Simulation summary

formula & symmetry & case & theory & remark & result \\
\hline
La$_{2}$Ni$_{4}$GeP$_{3}$ & Cmm2, No. 35 & As dopant on a P site (As$_{\mathrm{P}}$) (site 3 of 3), 1-in-9 replacement & HSE06 & - & substitution energy E$_{sub}$ 0.23 eV \\
Y$_{2}$AlCo$_{3}$ & R-3m, No. 166 & - & revTPSS & - & density of states N(E) averaged over approximately E$_{F}$ ± 0.4 eV 1.077 states/eV per atom \\
AuIn2 & Fm-3m & Ag substituting for In, 1 in 16 & HSE06 & doubtful & substitution energy E$_{sub}$ 0.47 eV \\
CaMg5Ga2 & Immm & (100) surface, 10.1 Å film & PBEsol & - & electron work function 3.46 eV \\
Mn3Fe & - & (0001) film, about 12 Å thick ({0001} on the underlying hexagonal axes) & LDA & doubtful: the pseudopotential, basis or grid may have caused an error & electron work function 4.55 eV \\
Nb$_{6}$PtAl & Pm-3, No. 200 & Si dopant on an Al site (Si$_{\mathrm{Al}}$), 1-in-4 replacement & PBEsol+DMFT & - & largest paramagnetic-state d-shell local moment at long times 0.187 μB; largest instantaneous d-shell moment m$_{inst}$ 1.744 μB \\
Cs$_{2}$PdS$_{2}$ & Cmc2$_{1}$, No. 36 & - & PBEsol & without LO-TO splitting & maximum zone-center phonon frequency (no LO-TO splitting) 320 1/cm \\
AgCu$_{3}$ & Imma, No. 74 & - & EAM (force field) & - & G$_{Hill}$ 43.67 GPa; Young's modulus (Voigt–Reuss–Hill average) 118.7 GPa; Poisson's ratio (Voigt–Reuss–Hill average) 0.359; longitudinal sound speed in the polycrystalline material 4.609 km s⁻¹; aggregate shear-wave velocity V$_{S}$ 2.161 km s⁻¹; Debye temperature derived from elastic moduli 306.1 K \\